Calculated properties

optB88-vdW predicts that a neutral silicon antisite on the germanium site (Si$_{Ge}$) (site 1 of 3) in ordered Ge$_{0.75}$Si$_{0.25}$ (P-1, no. 2) (32-atom simulation cell, Ge-rich chemical potentials) (remark: doubtful: it includes the strain energy of another functional's geometry) has an energy of formation of -0.32 eV.

SevenNet-l3i5 (machine-learned potential) gives a neutral missing palladium atom (v$_{Pd}$) (next to 3 Ag, 3 Pd and 5 Sn) in Ag1 Pd2 Sn2 (P3m1, no. 156) (supercell size: 30 atoms, reference: pure elements) an energy of formation of 0.84 eV.

MACE-MPA-0+D3(BJ) (machine-learned potential) predicts that a neutral missing oxygen atom (v$_{O}$) (next to 3 Cd and 3 Zn) in Cd1 Mg1 O3 Zn1 (P3m1, no. 156) (supercell size: 24 atoms, reference: pure elements) has an energy of formation of 3.88 eV.

PET-OMat-S (machine-learned potential) predicts that a neutral magnesium interstitial (Mg$_{i}$) in Cd1 Mg1 O4 Zn2 (Pm, no. 6) (supercell size: 32 atoms, reference: pure elements) has an energy of formation of -0.99 eV.

DFT-LDA predicts that a neutral missing calcium atom (v$_{Ca}$) in Bi1 Ca6 N2 Si1 (Fm-3m, no. 225) (supercell size: 40 atoms, reference: pure elements) has an energy of formation of 4.15 eV.

r2SCAN meta-GGA gives a neutral missing lithium atom (v$_{Li}$) in trigonal lithium niobate (supercell size: 40 atoms, reference: pure elements) an energy of formation of 5.62 eV.

WC gives a neutral As-on-Ga antisite in InGaSbAs (P3m1) (36-atom cell, from the pure elements) (remark: doubtful: it includes the strain energy of another functional's geometry) an energy of formation of 1.37 eV.

DFT (PBE) predicts that a neutral interstitial oxygen atom (O$_{i}$) in fcc iridium (supercell size: 27 atoms, reference: pure elements) (remark: doubtful: it includes the strain energy of another functional's geometry) has an energy of formation of 3.81 eV.